Calculated properties

H2 adsorbed on amorphous SiO2 with 4.1 OH per nm², carrying the product of O-H* + Ru(EtCp)(dmpd) → O-Ru(EtCp)* + Hdmpd (1.45 nm² cell) was studied in transition-state theory on rev-vdW-DF2//r²SCAN+rVV10 (remark: not checked against measurements; one patch of a glass that a learned potential made; the precursor's own reaction is doubtful; the slab has a lower form), where its Arrhenius activation energy of molecular desorption (250 °C) equals 0.25 eV, its log10 of the rate constant of molecular desorption in s⁻¹ (150 °C) equals 12.3 and its log10 of the rate constant of molecular desorption in s⁻¹ (250 °C) equals 12.9.